formula  symmetry  system  method  remark  ¹⁷⁷Hf Fermi contact hyperfine interaction [MHz]  dipolar ¹⁷⁷Hf hyperfine coupling constant T (A∥ = a_iso + 2T) [MHz]
ferroelectric orthorhombic HfO2  -  (Sc_Hf–Ta_Hf) defect complex, charge -1, spin 1/2, about C1 symmetry, nucleus: Hf with 7 O at 2.04 to 2.23 Å, 3.45 Å from the atom with the most spin  HSE06 hybrid DFT  hardly checked against measurements for such a metal; the electron may be partly the host's own; the isotropic part lacks core polarization  17.6  -0.38
HfZrO4  Pc  Sr on Hf's site next to Sr on Hf's site, polar orthorhombic phase, Hf and Zr in alternate (001) planes, charge -1, spin 1/2, about C1 symmetry, nucleus: Hf with 7 O at 2.04 to 2.28 Å, 3.11 Å from the atom with the most spin  r²SCAN on HSE06 geometries  this charge is never the stable one; the isotropic part lacks core polarization  -5.49  -0.29